Calculated properties

the aqueous cleavage of the Si-H bond of Si(AsH2)(SiH3)(OH)-H (a cluster model of silicon with arsenic) by water, 3 further explicit waters, in pure water, associative path
functional: PBE0-D3(BJ)/SMD//B3LYP-D4
remark: this method missed its lab check
G(reactant complex) − G(separated reactants) at 25 °C: 9.1 kJ/mol
Gibbs free energy of the first transition state (Si-O bond formation and 2 H transfers) relative to the separated reactants at 25 °C: 88.7 kJ/mol
G_rel of the intermediate (adduct, 25 °C, separated reactants as reference): 88.7 kJ/mol
Gibbs energy change from the separated reactants to transition state 2 (Si–H bond scission accompanied by hydrogen transfer) at 25 °C: 87.3 kJ/mol
relative Gibbs energy of the post-reaction complex (25 °C, separated reactants as zero): -62.9 kJ/mol

gaseous InCl2(OMe), name: dichloro(methoxo)indium
functional: ωB97M-V without VV10//ωB97X-D3(BJ)
permanent dipole moment: 1.34 D

near-interface Al_In plus H in an a-Al2O3/a-In3GaZn2O8 stack, 0.1 Å into the amorphous Al2O3 from interface 1
functional: HISS
remark: one site in one model; includes a wider rearrangement of the stack; not checked against measurements
E_bind of H (isolated-atom reference, positive = stable against loss of the atom), same charge +1 with and without the atom: 5.03 eV
binding energy with respect to atomic H (positive = exothermic binding) at EF = EV + Eg/2 of amorphous In3GaZn2O8: 4.64 eV
H binding energy with EF at the conduction band edge of a-In3GaZn2O8 (free-atom reference, positive = bound): 3.04 eV

the gas-phase ion-pair formation e⁻ + Ir(MeCp)(cod) → Ir(cod)⁺ + MeCp⁻ + e⁻, cod: 1,5-cyclooctadiene
functional: PBE0-D3(BJ)//ωB97X-D3(BJ)
remark: not checked against measurements
thermochemical threshold at 0 K: 9.16 eV